bare copper(111), reaction HfCl4 → HfCl3* + Cl* at a full inhibitor layer of diethyl sulfide (bound by Et2S → C4H9S* + ½ H2; 2.7 per nm²), 1.48 nm² supercell; r²SCAN+rVV10 (remark: the inhibitors move aside, over an unknown barrier); q_Bader of the reacting Cu atom at the transition state 0.00 e; q_Bader of the reacting Hf atom at the transition state 2.19 e; q_Bader of the reacting Cl atom at the transition state -0.59 e